DFT results

K2Rb2HClBr2 [P2/m, no. 10]
functional: HSE06
cell parameter a: 7.977 Å
b-axis lattice constant: 4.697 Å
length of lattice vector c: 8.012 Å
density ρ: 2.595 g/cc
mean NN distance: 3.165 Å
average bond length from K to its 6 closest atoms: 3.292 Å

AlNiTi2 [I4/mmm, no. 139]
functional: MEAM (force field)
minimum optical phonon frequency ω_min at the Γ point (imaginary modes negative): 185.9 cm⁻¹

Ir5Mn(010) [Cmmm, no. 65], d_slab = 5.7 Å
functional: r2SCAN
remark: doubtful
WF: 5.27 eV

Al2GeO5 [Cmcm, no. 63]
functional: HSE06+BSE
n(589 nm) with excitonic effects: 1.841

AlGa2As2Sb [Pm, no. 6], neutral missing arsenic atom (site 4 of 4), 24-atom supercell, referenced to the pure elements
functional: PBEsol
formation energy: 3.09 eV

NiRb2Cl5 [I4mm, no. 107], strontium dopant on a rubidium site, 1 out of 8
functional: HSE06
theoretical maximum bandgap in the neighbourhood of the Fermi energy: 1.020 eV
theoretical energy separation between the highest filled and lowest empty states: 0.290 eV
total magnetization of the cell: 5 Bohr magnetons
largest on-site spin moment: 1.481 Bohr magnetons

VAl5 [P6322], (10-10) surface, 4.2 Å film
functional: r2SCAN
remark: doubtful
spin polarization P close to the Fermi level: 6.99 %

HfTi5In6 [Immm], (001) surface, 6.3 Å film
functional: SevenNet-l3i5 (machine-learned potential)
specific surface energy: 1.07 J/m2

KLiO [Cmce], (001) surface, 12.8 Å film
functional: PBEsol
specific surface energy: 0.86 J/m2

MgRbSbBr6(11-20) [P312, no. 149], d_slab = 10.6 Å
functional: SOGGA
ionization potential: 6.44 eV

NbAlO4 [P2/c, no. 13]
functional: MACE-MPA-0+D3(BJ) (machine-learned potential)
remark: without LO-TO splitting
ω_max(Γ): 797 cm⁻¹

Sb4STe5, neutral missing antimony atom (site 3 of 4) in a sheet, 20-atom supercell, referenced to the pure elements
functional: HSE06
remark: doubtful: it includes the strain energy of another functional's geometry
formation energy: 1.97 eV